{"compound": "O_i point defect near the interface of a-ZrO2 on a-SiO2", "system": "0.6 Å into the amorphous ZrO2 from interface 1, bonded to 2 O at charge +2, bonded to 2 Si + 1 Zr at charge -2", "method": "HISS", "remark": "one site in one model; includes a wider rearrangement of the stack; the defect moves or rebonds away from this site; not converged with the cell's size; an unsure charge correction; its depth differs with its charge; the same calculation in HSE06 missed its lab check", "ε(+1/-2) − E_VBM, a-ZrO2 [eV]": 2.12}
{"compound": "amorphous SiO2 with 4.1 OH/nm²", "system": "band of the antisymmetric C-H stretch of CH3 bonded to C (2 modes per cell) at the reacting site after the step (O)2Hf(NEtMe)2* + H2O → (O)2Hf(NEtMe)(OH)* + HNEtMe (earlier: Hf(NEtMe)4 binds at O-H and loses NEtMe as HNEtMe, then the grafted group loses NEtMe as HNEtMe to another O-H), 1.5 nm² cell", "method": "DFT (PBEsol)", "remark": "not checked against measurements; one small patch, and a learned potential made the glass; the product may have lower forms; rough, from few k-points", "IR band intensity per simulation cell (sum over both field directions parallel to the surface) [km/mol]": 40}
{"compound": "HfZrO4 (hafnium zirconate)", "space_group": "Pc, #7", "system": "Y(Zr)–F(O) complex, polar orthorhombic phase, Hf and Zr in alternate (001) planes, charge +1, spin 1/2, on the O site with 1 Hf and 2 Zr at a mean 2.11 Å, about C1 symmetry, nucleus: O with 2 Hf at 2.09 to 2.13 Å and 1 Zr at 2.19 Å, 2.7 Å from the atom with the most spin", "method": "hybrid DFT (HSE06)", "remark": "a lower, rearranged state exists", "¹⁷O A-tensor eigenvalue of smallest magnitude [MHz]": 0.20, "¹⁷O A-tensor eigenvalue of intermediate magnitude [MHz]": 0.42, "largest-magnitude principal value of the ¹⁷O hyperfine tensor [MHz]": -22.9, "A_iso^core(¹⁷O) [MHz]": 6.46}
{"compound": "diamond (carbon)", "system": "Al(C)–Al(C) complex, in its lowest form at each charge", "method": "DD-r2SCAN", "remark": "the pair may not be bound", "lowest principal elastic dipole moment at charge -1 and E_F = E_v (positive sign: defect expands the lattice) [eV]": 37.5, "elastic dipole tensor, middle principal component, q = -1, E_F at VBM, positive if the defect expands the lattice [eV]": 58.1, "highest elastic dipole principal value for the defect with charge -1, Fermi level at the top of the valence band (expansion positive) [eV]": 61.4}
{"compound": "GeO2/Ge(001)", "system": "Ge atom (bonded to 1 O at 1.79 Å and 3 Ge at 2.47 to 2.51 Å; 1.5 Å from the defect's centre; 0.9 Å into the amorphous GeO2 from the interface) at an O vacancy (charge 0; 1.5 Å into the amorphous GeO2 from the interface) in a stack", "method": "r2SCAN ΔSCF on HSE06 geometries", "remark": "atoms' shifts narrowly missed their lab check; one small model of the interface; includes this model's interface dipole", "ΔE_B(Ge 2p) referenced to the mean E_B inside the Ge without the defect [eV]": 0.76}
{"compound": "a 3-atom Nb cluster on Ag(111)", "system": "lowest form found, unreacted with the surface", "method": "DFT (PBEsol)", "remark": "the same calculation in r2SCAN+rVV10 missed its lab check", "energy per atom to break the cluster up completely into isolated adatoms on the surface [eV]": 2.25, "E_(N−1) + E_1 − E_N (adsorbed clusters and isolated adatom) [eV]": 3.06, "E_f/atom, referenced to the bulk metal [eV]": 2.36}
{"compound": "HfSSe (S/Hf/Se, bottom to top) atop monolayer SnS2, AbC CaB stacking", "system": "sites lettered from the bottom, anions in capitals, strained to a common lattice", "method": "HSE06-D3(BJ) on r2SCAN+rVV10 geometries", "remark": "not checked against measurements", "potential step ΔV (upper minus lower vacuum) [mV]": -87.9}
{"compound": "Si(GeH3)3–GeH3 + H3O⁺(aq) (Si–Ge acid hydrolysis, SiGe cluster model)", "system": "3 further explicit waters, etchant at 1 mol/L, direct path with no adduct", "method": "LC-ωPBE-D3(BJ)/SMD//B3LYP-D4", "remark": "this method missed its lab check; the change with temperature is unreliable; probably too high, as the hydronium must stay beside the bond; ωB97M-V's barriers for Ge and SiGe are far above those from measured etch rates", "log10 k (Eyring, per bond, k in s⁻¹, 80 °C, 1 M etchant)": -19.0, "log10 k (Eyring, per bond, k in s⁻¹, 160 °C, 1 M etchant)": -15.0}
{"compound": "elementary step CF* -> C* + F* on the Pt(111) surface", "method": "rev-vdW-DF2", "remark": "not checked against measurements", "reaction energy for separately adsorbed reactants and products [eV]": 1.13}
{"compound": "shorted metal-ferroelectric-metal structure of Pca2_1 ZrO2(111) with Ru(0001) as top and bottom electrodes", "system": "6 cation planes thick, hcp Ru strained to fit the film, abrupt single-domain model, polarization counted from cubic fluorite, polarized from bottom to top, with one O vacancy just above cation plane 1 from the bottom (by its place in the cubic fluorite), on a site that is fourfold in the bulk, one per 46 Å², neutral cell, planes counted from the interface that the polarization points away from", "method": "r2SCAN+rVV10", "remark": "not checked against measurements", "defect-induced Δ(E_band − E_F) in cation plane 1 [eV]": 0.27, "defect-induced Δ(E_band − E_F) in cation plane 2 [eV]": -0.17, "defect-induced Δ(E_band − E_F) in cation plane 3 [eV]": -0.11, "defect-induced Δ(E_band − E_F) in cation plane 4 [eV]": -0.06, "defect-induced Δ(E_band − E_F) in cation plane 5 [eV]": -0.03, "defect-induced Δ(E_band − E_F) in cation plane 6 [eV]": 0.00}
{"compound": "antipolar orthorhombic (Pbca) ZrO2 with In on 6.25% of the cation sites and compensating vacancies on 1.56% of the O sites", "system": "clamped to the polar phase's (111) plane at +2% biaxial strain, in its own lowest orientation, one quasi-random Zr30In2O63 cell", "method": "DFT-LDA", "remark": "not checked against measurements", "energy above the polar Pca2_1 film [meV per formula unit]": -2.9}
{"compound": "α-Al2O3", "space_group": "R-3c", "system": "Si on Al's site next to Si on Al's site, charge -1, spin 1/2, about C3 symmetry, nucleus: O with 1 Si at 1.79 Å and 3 Al at 1.85 to 2.03 Å, 1.79 Å from the atom with the most spin, mean of 3 alike", "method": "PBEsol on HSE06 geometries", "remark": "this charge is never the stable one", "¹⁷O hyperfine coupling (A_xx + A_yy + A_zz)/3 [MHz]": -66.1, "axial component of the ¹⁷O hyperfine tensor, (A∥ − A_iso)/2 [MHz]": -10.4, "e²qQ/h for ¹⁷O [MHz]": 1.81, "atomic spin population (Voronoi partitioning) [electrons]": 0.069}
{"compound": "bond scission in adsorbed SiCl3I yielding SiCl3* + I* on the Ni/Si termination of NiSi(010) (Miller indices for b < a < c)", "method": "harmonic transition-state theory on RPBE//rev-vdW-DF2", "remark": "the reactant is unbound in this method, so this means little", "log10 of the forward rate coefficient in s⁻¹ at 200 °C": 6.8, "log10 of the forward rate coefficient in s⁻¹ at 300 °C": 7.8, "log10 of the forward rate coefficient in s⁻¹ at 400 °C": 8.5}
{"compound": "SiH3OCH3 on ZrSi2(021) (axes c < a < b), Si termination", "method": "detailed balance with unit sticking on r2SCAN+rVV10//rev-vdW-DF2", "remark": "the same calculation in rev-vdW-DF2 missed its lab check on binding energies", "desorption rate constant at 200 °C, log10(k/s⁻¹)": 7.7, "desorption rate constant at 300 °C, log10(k/s⁻¹)": 9.5, "desorption rate constant at 400 °C, log10(k/s⁻¹)": 10.8}
{"compound": "polar orthorhombic (Pca21) Hf0.75Zr0.25O2 with Ge on 6.25% of the cation sites", "system": "stress-free, one quasi-random Hf23Zr7Ge2O64 cell, uniform polarization reversal through the tetragonal structure", "method": "DFT (PBEsol)", "remark": "not checked against measurements", "energy barrier for polarization reversal [meV per formula unit]": 37.5, "energy difference between the reversed and initial states at fixed dopant positions [meV per formula unit]": 7.4, "½ΔP on switching, c-axis component [μC/cm2]": 46.1}
{"compound": "SiH3N(CH3)2 adsorbed on silicon-terminated CoSi2(111) with a precoverage of 4.0 cyclopentadienyl per nm²", "system": "1.49 nm² cell", "method": "rev-vdW-DF2", "remark": "an adsorbed state may be short-lived; the layer has a lower arrangement that the search missed", "C-N bond length of the adsorbed species [Å]": 1.46, "N-Si bond length of the adsorbed species [Å]": 1.74, "r_max(Si–H), adsorbate-internal bonds [Å]": 1.50}
{"compound": "polar o-ZrO2 with 6.25% of the cations replaced by Ce", "system": "(001) film at +2% biaxial strain, one quasi-random Zr30Ce2O64 cell, uniform polarization reversal with the polar and spacer layers swapping roles", "method": "DFT (PBEsol)", "remark": "not checked against measurements", "energy difference between the reversed and initial states at fixed dopant positions [meV per formula unit]": 0.0, "½ΔP on switching, c-axis component [μC/cm2]": 43.8}
{"compound": "Dy2O3", "space_group": "Ia-3", "system": "Rh on Dy's site, on the 8a site with 6 O neighbours at a mean 2.28 Å", "method": "DD-RSH-CAM", "remark": "less sure for a partly filled d or f shell; a charge may not be stable; the host's gap may be too wide", "(2-/4-) transition level above the valence band [eV]": 6.67, "(2-/4-) transition level below the conduction band [eV]": 0.06}
{"compound": "gaseous Al(C2H5)(NH2)2", "method": "ωB97X-D3(BJ)", "magnitude of the dipole moment [D]": 0.53}
{"compound": "CpZrCl3(ads) + AlCl3(ads) → CpZrCl2(ads) + AlCl4(ads) on Al-terminated D0_23 ZrAl3(110)", "method": "harmonic transition-state theory on rev-vdW-DF2", "remark": "this method missed its lab check on barriers; further bonds break past the saddle", "base-10 logarithm of the per-site forward rate constant in s⁻¹ at 200 °C and unit coverages": 6.6, "base-10 logarithm of the per-site forward rate constant in s⁻¹ at 300 °C and unit coverages": 7.6, "base-10 logarithm of the per-site forward rate constant in s⁻¹ at 400 °C and unit coverages": 8.2, "300 °C reverse rate constant per site at unit coverages, log10(k/s⁻¹)": 6.9}
{"compound": "reaction Cu(Me-amd)* → Cu* + Me-amd* on Al-terminated θ-CuAl2(001) precovered with 15.7 Al per nm²", "system": "1.46 nm² cell, Me-amd: N,N'-dimethylacetamidinate", "method": "optB88-vdW//rev-vdW-DF2", "remark": "the same calculation in rev-vdW-DF2 missed its lab check on clean surfaces' barriers; the surface itself rearranges; an adsorbed state may be short-lived", "barrier height from the adsorbed reactant to the transition state [eV]": 0.40}
{"compound": "the gas-phase protolysis TaBr5 + HN(CH3)2 → Ta(N(CH3)2)Br4 + HBr", "method": "transition-state theory with Eckart tunneling on PBE0-D3(BJ)//ωB97X-D3(BJ)", "remark": "the same calculation in ωB97M-V missed its lab check on rates; part of the path wasn't followed, so the barrier may be higher", "log10 of the high-pressure-limit rate constant (cm³ molecule⁻¹ s⁻¹) at 100 °C": -19.6, "log10 of the high-pressure-limit rate constant (cm³ molecule⁻¹ s⁻¹) at 200 °C": -18.7, "log10 of the high-pressure-limit rate constant (cm³ molecule⁻¹ s⁻¹) at 300 °C": -18.1, "log10 of the high-pressure-limit rate constant (cm³ molecule⁻¹ s⁻¹) at 400 °C": -17.7}
{"compound": "reactant complex of the gas-phase ligand exchange Cu(hfac)(vtms) + BH3 → CuH(vtms) + BH2OC(CF3)(CHC(CF3)(O))", "system": "singlet; hfac: hexafluoroacetylacetonate, vtms: vinyltrimethylsilane, SiC5H12", "method": "PBE0-D3(BJ)//ωB97X-D3(BJ)", "remark": "not checked against measurements", "298 K enthalpy referenced to the isolated reactants [kJ/mol]": -55.7}
{"compound": "a 5-layer stack of MoSe2 in AbA BcB AbA BcB CaC stacking", "system": "sites lettered from the bottom, anions in capitals", "method": "rev-vdW-DF2 with spin-orbit coupling", "remark": "not checked against measurements", "conduction band minimum at 0.56 of the way along Γ–K relative to the top vacuum level [eV]": -4.392, "contribution of layer 1 from the bottom to the conduction band minimum [%]": 11, "contribution of layer 2 from the bottom to the conduction band minimum [%]": 24, "contribution of layer 3 from the bottom to the conduction band minimum [%]": 39, "contribution of layer 4 from the bottom to the conduction band minimum [%]": 21, "contribution of layer 5 from the bottom to the conduction band minimum [%]": 5}